{"formula": "Zn2AlO2N", "sg": "Cmc21", "xc": "r2SCAN", "average Bader volume of Zn [Å3]": 10.6, "average Bader volume of Al [Å3]": 3.7, "average Bader volume of O [Å3]": 13.5, "average Bader volume of N [Å3]": 15.9}
{"formula": "Fe17Er2C3", "sg": "R-3m", "xc": "r2SCAN", "remark": "4f levels left out", "calculated energy gap [eV]": 0.00}